Relaxed structures from a DFT study of the reaction O-H* + O-Mn(C5H5)* → (O)2Mn* + CpH (later ligand exchange; following O-H* + MnCp2 → O-Mn(C5H5)* + CpH; the grafted Mn is bonded to one O and one OH of the surface) on amorphous SiO2 with 4.1 OH per nm²

They can include metastable forms and reference structures, such as a clean host or a free molecule. Learned potentials proposed many of the starting structures, and made any amorphous part.

A slab (C5H16MnO60Si29, net moment 5 μB), relaxed in r2SCAN+rVV10 with the first 34 atoms held:
111
Lattice="12.0481 0 0 -0.1842 12.0409 0 0 0 25" pbc="T T F"
H 6.495 8.504 6
H 1.397 2.37 6.221
H 5.891 4.253 6.189
H 11.44 11.547 6.236
O 0.269 11.59 6.618
O 0.771 2.226 6.933
O 8.161 3.645 7.092
H 10.634 4.226 7.212
Si 6.606 3.958 7.436
Si 6.571 8.685 7.449
Si 0.771 0.764 7.654
O 7.192 10.182 7.744
H 2.94 4.14 7.884
Si 9.444 3.98 8.027
O 5.941 2.668 8.148
O 7.549 7.546 8.092
O 5.076 8.57 8.086
O 2.237 0.405 8.21
O 6.488 5.182 8.481
O 9.145 0.083 8.704
O 11.695 0.874 8.784
O 9.067 5.368 8.81
O 3.884 10.753 8.875
O 9.703 2.679 8.951
Si 7.654 6.183 8.968
Si 7.948 10.878 9
Si 3.326 0.06 9.346
Si 10.2 1.178 9.301
Si 4.285 9.267 9.312
O 8.806 9.659 9.647
O 2.968 8.441 9.835
O 6.863 11.426 10.101
O 5.329 9.28 10.562
O 2.308 11.819 10.685
Si 3.014 4.291 9.328
O 3.008 5.887 9.455
O 4.469 1.165 9.66
Si 5.364 2.515 9.668
O 4.384 3.749 9.99
O 1.808 3.576 10.145
O 7.341 6.413 10.545
Si 2.843 7.017 10.565
O 6.528 2.623 10.804
O 10.347 1.091 10.903
Si 9.196 9.483 11.218
O 1.395 6.783 11.26
O 11.735 3.265 11.548
O 10.679 10.011 11.51
O 4.129 7.022 11.571
O 9.042 3.186 11.75
Si 1.302 3.304 11.663
O 9.007 7.971 11.727
Si 7.102 11.494 11.704
Si 10.448 2.365 11.909
Si 4.956 8.397 11.905
O 7.955 0.865 12.048
Si 7.611 2.441 12.001
Si 7.665 7.089 11.974
Si 2.012 0.278 12.144
O 8.173 10.366 12.101
O 1.96 1.914 12.222
O 0.335 11.789 12.382
O 6.4 7.989 12.481
O 1.702 4.574 12.621
Si 1.172 6.118 12.73
O 5.844 11.323 12.706
O 3.962 9.247 12.846
Si 11.42 10.585 12.826
O 7.954 6.09 13.21
O 11.715 6.123 13.344
O 2.767 11.616 13.269
O 10.691 1.845 13.409
O 0.206 9.324 13.393
O 7.148 2.792 13.509
O 1.954 7.184 13.687
H 4.551 5.42 13.772
O 10.362 11.243 13.889
Si 3.366 10.264 13.955
Si 1.158 8.444 14.373
Si 5.931 11.325 14.356
Si 10.292 0.709 14.486
H 3.651 2.986 14.47
H 8.054 10.7 14.677
O 8.735 0.959 14.837
C 4.294 5.102 14.773
Si 8.186 6.536 14.773
O 6.181 0.789 14.888
Si 7.377 1.887 14.882
Si 11.291 6.466 14.902
O 9.753 6.89 14.939
O 2.282 9.484 14.882
O 7.163 10.385 14.866
O 4.58 10.672 14.927
H 7.237 8.64 15.03
C 3.807 3.82 15.139
O 7.23 7.702 15.289
O 0.162 7.72 15.431
O 11.231 0.804 15.797
H 8.23 4.445 15.759
O 7.784 5.311 15.773
O 11.481 5.164 15.85
C 4.369 5.898 15.942
H 4.709 6.922 15.991
O 7.317 2.838 16.138
H 0.329 4.91 16.089
Mn 5.913 4.204 16.267
H 11.112 1.555 16.382
C 3.588 3.814 16.537
C 3.947 5.099 17.043
H 3.238 2.976 17.122
H 3.864 5.425 18.069

A slab (H10MnO60Si29, net moment 5 μB), relaxed in r2SCAN+rVV10 with the first 34 atoms held:
100
Lattice="12.0481 0 0 -0.1842 12.0409 0 0 0 25" pbc="T T F"
H 6.495 8.504 6
H 1.397 2.37 6.221
H 5.891 4.253 6.189
H 11.44 11.547 6.236
O 0.269 11.59 6.618
O 0.771 2.226 6.933
O 8.161 3.645 7.092
H 10.634 4.226 7.212
Si 6.606 3.958 7.436
Si 6.571 8.685 7.449
Si 0.771 0.764 7.654
O 7.192 10.182 7.744
H 2.94 4.14 7.884
Si 9.444 3.98 8.027
O 5.941 2.668 8.148
O 7.549 7.546 8.092
O 5.076 8.57 8.086
O 2.237 0.405 8.21
O 6.488 5.182 8.481
O 9.145 0.083 8.704
O 11.695 0.874 8.784
O 9.067 5.368 8.81
O 3.884 10.753 8.875
O 9.703 2.679 8.951
Si 7.654 6.183 8.968
Si 7.948 10.878 9
Si 3.326 0.06 9.346
Si 10.2 1.178 9.301
Si 4.285 9.267 9.312
O 8.806 9.659 9.647
O 2.968 8.441 9.835
O 6.863 11.426 10.101
O 5.329 9.28 10.562
O 2.308 11.819 10.685
Si 3.005 4.291 9.331
O 3.003 5.888 9.452
O 4.471 1.163 9.659
Si 5.365 2.515 9.675
O 4.374 3.743 9.988
O 1.791 3.601 10.162
O 7.309 6.462 10.517
Si 2.863 7.017 10.566
O 6.51 2.621 10.836
O 10.327 1.094 10.906
Si 9.213 9.484 11.208
O 1.421 6.79 11.281
O 10.696 10.019 11.479
O 11.711 3.263 11.569
O 4.153 7.013 11.56
Si 1.281 3.304 11.674
O 9.019 7.974 11.72
Si 7.093 11.469 11.706
O 9.008 3.156 11.817
Si 10.426 2.351 11.935
Si 7.669 7.099 11.948
Si 4.969 8.393 11.91
Si 2.022 0.282 12.146
O 7.911 0.846 12.085
Si 7.568 2.422 12.062
O 8.198 10.366 12.101
O 1.953 1.918 12.219
O 0.343 11.793 12.387
O 6.412 7.979 12.509
O 1.674 4.568 12.655
Si 1.179 6.123 12.739
O 5.848 11.211 12.699
O 3.931 9.223 12.827
Si 11.425 10.587 12.805
O 8.008 5.98 13.042
O 11.711 6.16 13.339
O 0.222 9.311 13.335
O 2.784 11.619 13.264
O 10.711 1.809 13.42
O 7.072 2.737 13.575
O 1.953 7.164 13.735
Si 3.374 10.259 13.943
O 10.358 11.213 13.877
H 7.955 10.168 14.275
Si 1.162 8.468 14.351
Si 5.97 11.182 14.355
Si 10.277 0.682 14.488
Si 8.439 5.973 14.6
O 9.702 6.977 14.846
O 6.185 0.65 14.873
O 8.737 0.957 14.86
Si 7.326 1.784 14.923
O 8.975 4.431 14.933
Si 11.256 6.576 14.863
O 2.265 9.51 14.873
O 7.189 10.253 14.851
O 4.585 10.596 14.93
H 9.857 4.354 15.334
O 0.13 7.799 15.42
O 7.219 6.178 15.605
O 11.247 0.915 15.767
O 11.385 5.276 15.853
H 0.194 4.871 15.997
O 7.132 2.599 16.273
Mn 7.081 4.433 16.288
H 11.172 0.314 16.51

A slab (H10MnO60Si29, net moment 5 μB), relaxed in r2SCAN+rVV10 with the first 34 atoms held:
100
Lattice="12.0481 0 0 -0.1842 12.0409 0 0 0 25" pbc="T T F"
H 6.495 8.504 6
H 1.397 2.37 6.221
H 5.891 4.253 6.189
H 11.44 11.547 6.236
O 0.269 11.59 6.618
O 0.771 2.226 6.933
O 8.161 3.645 7.092
H 10.634 4.226 7.212
Si 6.606 3.958 7.436
Si 6.571 8.685 7.449
Si 0.771 0.764 7.654
O 7.192 10.182 7.744
H 2.94 4.14 7.884
Si 9.444 3.98 8.027
O 5.941 2.668 8.148
O 7.549 7.546 8.092
O 5.076 8.57 8.086
O 2.237 0.405 8.21
O 6.488 5.182 8.481
O 9.145 0.083 8.704
O 11.695 0.874 8.784
O 9.067 5.368 8.81
O 3.884 10.753 8.875
O 9.703 2.679 8.951
Si 7.654 6.183 8.968
Si 7.948 10.878 9
Si 3.326 0.06 9.346
Si 10.2 1.178 9.301
Si 4.285 9.267 9.312
O 8.806 9.659 9.647
O 2.968 8.441 9.835
O 6.863 11.426 10.101
O 5.329 9.28 10.562
O 2.308 11.819 10.685
Si 3.001 4.29 9.332
O 2.993 5.887 9.459
O 4.472 1.163 9.658
Si 5.364 2.516 9.675
O 4.375 3.745 9.987
O 1.79 3.591 10.159
O 7.29 6.464 10.513
Si 2.85 7.018 10.572
O 6.509 2.619 10.838
O 10.322 1.092 10.905
Si 9.219 9.486 11.208
O 1.416 6.796 11.296
O 10.703 10.006 11.489
O 11.713 3.258 11.571
O 4.15 7.015 11.56
Si 1.284 3.307 11.677
O 9.006 7.973 11.708
Si 7.099 11.468 11.705
O 9.01 3.159 11.812
Si 10.428 2.349 11.936
Si 7.657 7.11 11.933
Si 4.956 8.397 11.906
Si 2.019 0.284 12.146
O 7.908 0.846 12.096
Si 7.573 2.424 12.06
O 8.204 10.369 12.098
O 1.956 1.918 12.219
O 0.341 11.794 12.389
O 6.396 7.972 12.524
O 1.685 4.572 12.645
O 5.856 11.2 12.698
Si 1.181 6.124 12.761
O 3.931 9.227 12.831
Si 11.43 10.583 12.816
O 7.977 5.989 13.04
O 0.237 9.32 13.349
O 2.787 11.622 13.264
O 10.696 1.8 13.419
O 11.721 6.166 13.362
O 7.087 2.746 13.577
O 1.968 7.174 13.738
Si 3.369 10.263 13.947
O 10.349 11.213 13.873
Si 1.169 8.467 14.369
H 8.017 10.24 14.422
Si 5.978 11.166 14.35
Si 10.289 0.673 14.503
Si 8.526 6.036 14.553
O 9.718 7.112 14.73
O 6.225 0.631 14.867
O 8.759 0.995 14.908
Si 7.333 1.797 14.926
Si 11.259 6.59 14.893
O 2.279 9.508 14.885
O 7.157 10.177 14.852
O 4.593 10.587 14.928
O 8.875 4.628 15.19
H 6.642 7.188 15.409
O 0.148 7.806 15.44
O 7.214 6.428 15.563
O 11.271 0.721 15.786
H 10.597 4.771 15.829
O 11.378 5.352 15.916
Mn 7.188 4.453 16.241
H 11.253 1.499 16.345
O 7.067 2.627 16.259

A slab (H10MnO60Si29, net moment 5 μB), relaxed in r2SCAN+rVV10 with the first 34 atoms held:
100
Lattice="12.0481 0 0 -0.1842 12.0409 0 0 0 25" pbc="T T F"
H 6.495 8.504 6
H 1.397 2.37 6.221
H 5.891 4.253 6.189
H 11.44 11.547 6.236
O 0.269 11.59 6.618
O 0.771 2.226 6.933
O 8.161 3.645 7.092
H 10.634 4.226 7.212
Si 6.606 3.958 7.436
Si 6.571 8.685 7.449
Si 0.771 0.764 7.654
O 7.192 10.182 7.744
H 2.94 4.14 7.884
Si 9.444 3.98 8.027
O 5.941 2.668 8.148
O 7.549 7.546 8.092
O 5.076 8.57 8.086
O 2.237 0.405 8.21
O 6.488 5.182 8.481
O 9.145 0.083 8.704
O 11.695 0.874 8.784
O 9.067 5.368 8.81
O 3.884 10.753 8.875
O 9.703 2.679 8.951
Si 7.654 6.183 8.968
Si 7.948 10.878 9
Si 3.326 0.06 9.346
Si 10.2 1.178 9.301
Si 4.285 9.267 9.312
O 8.806 9.659 9.647
O 2.968 8.441 9.835
O 6.863 11.426 10.101
O 5.329 9.28 10.562
O 2.308 11.819 10.685
Si 3.016 4.286 9.324
O 3.012 5.883 9.444
O 4.47 1.164 9.66
Si 5.363 2.514 9.667
O 4.386 3.748 9.99
O 1.813 3.554 10.132
O 7.327 6.386 10.547
Si 2.856 7.012 10.556
O 6.52 2.619 10.814
O 10.346 1.096 10.906
O 1.408 6.767 11.247
Si 9.196 9.485 11.213
O 10.666 10.037 11.519
O 11.751 3.259 11.557
O 4.143 7.013 11.558
O 9.036 7.949 11.614
O 9.038 3.191 11.72
Si 1.323 3.284 11.655
Si 7.094 11.481 11.711
Si 10.446 2.38 11.896
Si 4.979 8.378 11.905
Si 7.617 2.441 11.994
Si 7.709 7.084 11.954
Si 2 0.258 12.143
O 7.938 0.861 12.068
O 8.155 10.345 12.1
O 1.964 1.893 12.224
O 0.316 11.791 12.383
O 6.425 7.96 12.484
O 1.754 4.549 12.602
Si 1.187 6.08 12.704
O 5.834 11.314 12.72
Si 11.406 10.585 12.841
O 3.989 9.211 12.872
O 8.102 6.136 13.199
O 11.723 6.036 13.299
O 2.732 11.561 13.261
O 10.641 1.887 13.417
O 0.186 9.319 13.401
O 7.194 2.816 13.521
O 1.933 7.153 13.684
O 10.38 11.266 13.923
Si 3.337 10.219 13.958
Si 1.109 8.397 14.368
Si 5.876 11.354 14.37
Si 10.289 0.735 14.48
O 8.742 8.392 14.522
H 8.013 9.034 14.609
Si 8.466 6.814 14.669
O 6.142 0.836 14.875
O 8.715 0.907 14.857
Si 7.38 1.877 14.87
Si 11.453 6.221 14.921
O 2.251 9.43 14.881
O 4.526 10.695 14.933
O 7.13 10.496 14.956
H 7.92 11.042 15.068
O 9.871 6.141 15.163
O 0.085 7.646 15.387
H 11.928 4.16 15.684
O 7.32 6.413 15.716
O 11.232 1.056 15.759
O 0.168 5.071 15.769
O 7.359 2.816 16.149
Mn 7.123 4.637 16.087
H 11.351 0.388 16.436

A slab (H10MnO60Si29, net moment 5 μB), relaxed in r2SCAN+rVV10 with the first 34 atoms held:
100
Lattice="12.0481 0 0 -0.1842 12.0409 0 0 0 25" pbc="T T F"
H 6.495 8.504 6
H 1.397 2.37 6.221
H 5.891 4.253 6.189
H 11.44 11.547 6.236
O 0.269 11.59 6.618
O 0.771 2.226 6.933
O 8.161 3.645 7.092
H 10.634 4.226 7.212
Si 6.606 3.958 7.436
Si 6.571 8.685 7.449
Si 0.771 0.764 7.654
O 7.192 10.182 7.744
H 2.94 4.14 7.884
Si 9.444 3.98 8.027
O 5.941 2.668 8.148
O 7.549 7.546 8.092
O 5.076 8.57 8.086
O 2.237 0.405 8.21
O 6.488 5.182 8.481
O 9.145 0.083 8.704
O 11.695 0.874 8.784
O 9.067 5.368 8.81
O 3.884 10.753 8.875
O 9.703 2.679 8.951
Si 7.654 6.183 8.968
Si 7.948 10.878 9
Si 3.326 0.06 9.346
Si 10.2 1.178 9.301
Si 4.285 9.267 9.312
O 8.806 9.659 9.647
O 2.968 8.441 9.835
O 6.863 11.426 10.101
O 5.329 9.28 10.562
O 2.308 11.819 10.685
Si 3.012 4.283 9.326
O 2.999 5.88 9.452
O 4.47 1.165 9.66
Si 5.363 2.515 9.668
O 4.385 3.749 9.989
O 1.811 3.55 10.137
O 7.325 6.385 10.546
Si 2.855 7.014 10.56
O 6.519 2.622 10.816
O 10.344 1.092 10.904
Si 9.201 9.482 11.211
O 1.407 6.781 11.261
O 10.674 10.026 11.512
O 11.748 3.253 11.564
O 4.144 7.013 11.558
O 9.037 7.946 11.609
O 9.039 3.186 11.723
Si 1.318 3.279 11.659
Si 7.097 11.477 11.712
Si 10.444 2.369 11.904
Si 4.98 8.379 11.905
Si 7.616 2.441 11.996
Si 7.71 7.084 11.951
Si 2.002 0.255 12.145
O 7.933 0.86 12.07
O 8.162 10.344 12.098
O 1.964 1.891 12.229
O 0.322 11.78 12.383
O 6.426 7.961 12.483
O 1.75 4.549 12.605
Si 1.183 6.081 12.707
O 5.842 11.303 12.727
Si 11.41 10.574 12.837
O 3.989 9.209 12.872
O 8.1 6.136 13.197
O 11.723 6.039 13.312
O 2.74 11.561 13.26
O 10.638 1.862 13.416
O 0.194 9.302 13.387
O 7.193 2.816 13.524
O 1.936 7.131 13.71
O 10.378 11.247 13.91
Si 3.342 10.22 13.959
Si 1.112 8.398 14.369
Si 5.885 11.351 14.376
Si 10.296 0.706 14.486
O 8.738 8.397 14.508
H 8.021 9.051 14.606
Si 8.457 6.822 14.665
O 6.149 0.834 14.878
O 8.722 0.908 14.862
Si 7.39 1.873 14.871
Si 11.436 6.23 14.927
O 2.258 9.425 14.879
O 4.531 10.693 14.934
O 7.136 10.494 14.969
H 7.913 11.045 15.138
O 9.86 6.15 15.166
O 0.092 7.648 15.396
O 7.31 6.419 15.711
O 11.24 0.851 15.789
O 0.024 5 15.782
O 7.374 2.815 16.15
Mn 7.148 4.636 16.068
H 0.929 5.098 16.082
H 11.308 1.717 16.198
